Calculated properties

| crystal | space group | theory | result |
|---|---|---|---|
| La-Ru-Ga compound LaRuGa | Pnma, No. 62 | DFT (r2SCAN) | energy of formation -0.5 eV per atom |
| calcium molybdenum oxide Ca<sub>6</sub>MoO<sub>8</sub> | I4/mmm, No. 139 | r²SCAN+U | bulk over shear modulus 1.54; longitudinal sound speed 7.56 km/s; transverse sound speed 4.46 km/s; mean sound speed 4.94 km/s; Debye temperature 608 K; minimum lattice thermal conductivity 1.6 W/(m K) |
| cesium barium strontium bromide Cs<sub>3</sub>BaSr<sub>2</sub>Br<sub>9</sub> | P-3m1, No. 164 | hybrid DFT (HSE06) | calculated band gap 5.3 eV |
| rubidium indium titanium bromide RbIn<sub>2</sub>TiBr<sub>6</sub> | P-1, No. 2 | r²SCAN+U+rVV10 | Curie Weiss temperature -0.002 K |
| Mn-Fe compound MnFe | P4/mmm, No. 123 | DFT (r2SCAN) | colour CIELAB (L*) 80; colour CIELAB (a*) 0.00; colour CIELAB (b*) -1; colour CIELAB (C*) 1 |
| copper zinc germanide Cu<sub>12</sub>ZnGe<sub>3</sub> | P4/mmm, No. 123 | DFT (r2SCAN) | field gradient Vzz (Zn) 0.58 ×10²¹ V/m²; field gradient's asymmetry (Zn) 0.00; quadrupole coupling size (Zn) 1.72 MHz; highest NQR line (Zn) 0.515 MHz |
| Ba-Ni-Ga compound Ba<sub>2</sub>Ni<sub>3</sub>Ga<sub>5</sub> | Ibam, No. 72 | DFT (r2SCAN) | mean Bader basin volume (Ba) 25.5 Å³; mean Bader basin volume (Ni) 18.0 Å³; mean Bader basin volume (Ga) 19.6 Å³ |
| RbLiTeI<sub>6</sub> | P312, No. 149 | r²SCAN+rVV10 | band centre from the valence band top (filled shells, I 5p) -1.00 eV |
| La-Y-Cu-Zn compound LaYCuZn | P4mm, No. 99 | DFT (r2SCAN) | electrons per atom (filled shells, La 5d) 2.5; band centre from the Fermi level (filled shells, La 5d) -1.65 eV; electrons per atom (filled shells, La 4f) 0.2; band centre from the Fermi level (filled shells, La 4f) -1.13 eV; electrons per atom (filled shells, Y 4d) 2.4; band centre from the Fermi level (filled shells, Y 4d) -1.91 eV |
| hafnium nickel antimonide Hf<sub>2</sub>Ni<sub>2</sub>Sb | P4/mbm, No. 127 | DFT (r2SCAN) | field gradient Vzz (Hf) -25.3 ×10²¹ V/m²; field gradient's asymmetry (Hf) 0.71; quadrupole coupling size (Hf) 2059 MHz; highest NQR line (Hf) 417 MHz; field gradient Vzz (Ni) 2.78 ×10²¹ V/m²; field gradient's asymmetry (Ni) 0.80 |
| C10H10N2O4 | P21/c | r²SCAN+rVV10 | energy above hull 317 meV/atom; cohesive energy 4.91 eV/atom; density 1.45 g/cm³ |
| holmium iridium silicide HoIrSi | Pnma, No. 62 | DFT (r2SCAN) | bulk modulus 159 GPa |